amorphous Ga2O3 (a-Ga2O3), H on metal at an O vacancy holding one H (charge -1; with two electrons trapped on metals) by r2SCAN meta-GGA (remark: such values missed their lab check, which had only other elements; a learned potential made the glass; some sites aren't minima in HSE06; some sites include a lasting rearrangement of the glass) => mean magnitude of the ²H quadrupolar coupling constant C_Q over 27 sites 0.076 MHz, ²H nuclear quadrupole coupling constant C_Q (absolute value, minimum over 27 sites) 0.055 MHz, highest absolute value of C_Q(²H) across 27 sites 0.101 MHz, 1σ scatter of absolute ²H C_Q values over 27 sites 0.012 MHz, size of the quadrupole coupling C_Q of ²H, mean over the 11 sites where it's bonded to 1 Ga 0.079 MHz, size of the quadrupole coupling C_Q of ²H, mean over the 16 sites where it's bonded to 2 Ga 0.074 MHz
amorphous oxide with a metal composition of In:Ga:Zn = 3:1:2, H on metal at an O vacancy holding two H (charge +2) by r2SCAN meta-GGA (remark: such values missed their lab check, which had only other elements; a learned potential made the glass; some sites include a lasting rearrangement of the glass) => mean magnitude of the ²H quadrupolar coupling constant C_Q over 7 sites 0.047 MHz, ²H nuclear quadrupole coupling constant C_Q (absolute value, minimum over 7 sites) 0.028 MHz, highest absolute value of C_Q(²H) across 7 sites 0.069 MHz, 1σ scatter of absolute ²H C_Q values over 7 sites 0.015 MHz
amorphous In-Zn oxide (In:Zn = 1:3), H on metal at an O vacancy holding two H (charge 0) by LAK on r²SCAN geometries (remark: such values missed their lab check, which had only other elements; a learned potential made the glass; some sites include a lasting rearrangement of the glass) => mean magnitude of the ²H quadrupolar coupling constant C_Q over 14 sites 0.062 MHz, ²H nuclear quadrupole coupling constant C_Q (absolute value, minimum over 14 sites) 0.031 MHz, highest absolute value of C_Q(²H) across 14 sites 0.078 MHz, 1σ scatter of absolute ²H C_Q values over 14 sites 0.014 MHz, ⟨abs(C_Q)⟩ of ²H over 4 sites bonded to 1 In and 1 Zn 0.068 MHz, size of the quadrupole coupling C_Q of ²H, mean over the 6 sites where it's bonded to 2 Zn 0.059 MHz